3R-GaSe, Ta-on-Se substitution (site 1 of 2), doped with 7.14% tantalum / HSE / calculated highest occupied to lowest unoccupied eigenvalue gap: 0.841 eV / net spin magnetic moment per cell: 1 μ_B / maximum local spin moment: 0.727 μ_B
SnSi13 [Imm2, orthorhombic], neutral Sn interstitial, 28 atoms per supercell / HSE / calculated highest occupied to lowest unoccupied eigenvalue gap: 0.000 eV
Na2H4AlO4Cl [P4/nmm], N substituting for O, 1 in 16 / HSEsol / calculated highest occupied to lowest unoccupied eigenvalue gap: 3.402 eV / net spin magnetic moment per cell: 1 μ_B / maximum local spin moment: 0.595 μ_B
Ga7P3Sb4 [Cm], B substituting for Ga (site 1 of 7), 1 in 21 / mBEEF / calculated highest occupied to lowest unoccupied eigenvalue gap: 0.000 eV
NiSc4CaO8 [R3m, rhombohedral], neutral vacancy on the Ni sublattice, 56 atoms per supercell / HSE / calculated highest occupied to lowest unoccupied eigenvalue gap: 2.326 eV / net spin magnetic moment per cell: 4 μ_B / maximum local spin moment: 1.729 μ_B
Ga2MgGeN4 [I-42m, tetragonal], S-on-N substitution, doped with 12.5% sulfur / HSE / calculated highest occupied to lowest unoccupied eigenvalue gap: 0.000 eV
In7CdP4As3Sb [P1, triclinic], small pair separation / OFR2 / calculated highest occupied to lowest unoccupied eigenvalue gap: 0.000 eV
SnHgAs2 [I-42d, tetragonal], In-on-Sn substitution, 1 out of 8 / r²SCAN / calculated highest occupied to lowest unoccupied eigenvalue gap: 0.000 eV
AlAgSe2O8 [C2/m, monoclinic], Ta-on-Se substitution, 1 out of 8 / DSH / calculated highest occupied to lowest unoccupied eigenvalue gap: 3.153 eV / net spin magnetic moment per cell: 1 μ_B / maximum local spin moment: 0.574 μ_B
AlSc3N4 [P2/m, monoclinic], neutral vacancy on the N sublattice (site 5 of 6), 32 atoms per supercell / LDA / calculated highest occupied to lowest unoccupied eigenvalue gap: 0.000 eV
Al3Ga4As6Sb [Cm, monoclinic], neutral vacancy on the Al sublattice (site 1 of 3), 56 atoms per supercell / r²SCAN / calculated highest occupied to lowest unoccupied eigenvalue gap: 0.000 eV
ZnCdTe2 [Cm, monoclinic], Al-on-Zn substitution (site 3 of 4), 1 out of 12 / HSE / calculated highest occupied to lowest unoccupied eigenvalue gap: 0.000 eV
In2NAs [P1, triclinic] / HISS / calculated highest occupied to lowest unoccupied eigenvalue gap: 0.032 eV
GaSnCsF6 [P1, triclinic], neutral vacancy on the F sublattice (site 6 of 6), 27 atoms per supercell / DD-r2SCANH / calculated highest occupied to lowest unoccupied eigenvalue gap: 4.149 eV / net spin magnetic moment per cell: 1 μ_B / maximum local spin moment: 0.138 μ_B
Al2SrAs2 [R-3m, rhombohedral] / LDA / calculated highest occupied to lowest unoccupied eigenvalue gap: 0.068 eV
GaIn3As2Sb2 [Amm2, orthorhombic] / GGA-PBEsol / calculated highest occupied to lowest unoccupied eigenvalue gap: 0.000 eV
MoWSSe3 [P-6m2, hexagonal], Sb-on-Mo substitution, 1 out of 6 / HISS (remark: doubtful: the moment doesn't fit the electron count, so bands are partly filled on this k-mesh) / calculated highest occupied to lowest unoccupied eigenvalue gap: 0.000 eV / net spin magnetic moment per cell: 0.778 μ_B / maximum local spin moment: 0.385 μ_B
Ge3Si [P21/m, monoclinic] / GGA-PBEsol / calculated highest occupied to lowest unoccupied eigenvalue gap: 0.021 eV
MnCO3 [P2/c, monoclinic], B-on-C substitution, 1 out of 6 / HISS (remark: not the ground state) / calculated highest occupied to lowest unoccupied eigenvalue gap: 2.275 eV / net spin magnetic moment per cell: 29 μ_B / maximum local spin moment: 4.510 μ_B
monoclinic Ag2CO3, Ni-on-Ag substitution, 1 out of 12 / DD-RSH-CAM / calculated highest occupied to lowest unoccupied eigenvalue gap: 1.190 eV / net spin magnetic moment per cell: 1 μ_B / maximum local spin moment: 1.634 μ_B
MoSSe [Pnnm, orthorhombic], As-on-Se substitution, 1 out of 8 / HSE06+D3(BJ) / calculated highest occupied to lowest unoccupied eigenvalue gap: 0.000 eV
H6Cu3ZnO6Cl2 [P-3m1], neutral Zn-on-Cu antisite, 36-atom cell / HSE / calculated highest occupied to lowest unoccupied eigenvalue gap: 3.628 eV / net spin magnetic moment per cell: 5 μ_B / maximum local spin moment: 0.772 μ_B
Bi4CN35 [P1] / DD-r2SCANH / calculated highest occupied to lowest unoccupied eigenvalue gap: 2.424 eV / maximum local spin moment: 0.269 μ_B
beta-cristobalite SiO2 [I-42d, tetragonal], vanadium-on-Si substitution, 1 out of 16 / GGA-PBEsol / calculated highest occupied to lowest unoccupied eigenvalue gap: 0.246 eV